Computed values

| crystal | system | theory | remark | average initial-state O 1s core-level binding energy shift relative to the same atoms in the defect-free structure [eV] |
|---|---|---|---|---|
| amorphous InGaZnO4 | 12 non-hydroxyl O atoms (those within 4 Å of the defect) at interstitial H (charge -1; as a hydroxyl; nearest metals In at 2.4 Å, Zn at 2.5 Å, Ga at 2.6 Å, Zn at 2.9 Å and In at 3.0 Å) | r²SCAN | not checked against measurements; a learned potential made the glass; the structure isn't a minimum in HSE06; it may ionize in a larger cell; metals trap two of the electrons, and in HSE06 such forms are almost never as stable as charge +1; without the cell's charged background, about 0.2 eV higher per unit of positive charge | 0.17 |